According to vdW-DF2, Nb$_{4}$WGe$_{3}$ [I4/mcm, no. 140] has a density of electronic states g(E) within roughly 0.4 eV on either side of the Fermi level of 0.567 states/eV per atom.